DFT results

| crystal | symmetry | method | result |
|---|---|---|---|
| Ba2Ca2As2O | I4/mmm | r²SCAN+rVV10 | modulus of rigidity 34 GPa; Young modulus 84 GPa |
| MnP-type ruthenium arsenide | - | r2SCAN | formation energy from the elements -0.31 eV per atom |